Calculated properties

compound & symmetry & system & theory & Δz above the unrelaxed top layer of the terrace [Å] & nearest In–Cu separation [Å] \\
\hline
Cu & Fm-3m & solute In on the (111) surface, unreconstructed, with the B step (close-packed, with a triangular microfacet), on the vicinal (332) surface with terraces 11.7 Å wide, one In per 7.6 Å of step, with In as an adatom on the terrace, in an hcp hollow & GGA-PBEsol & 2.17 & 2.66 \\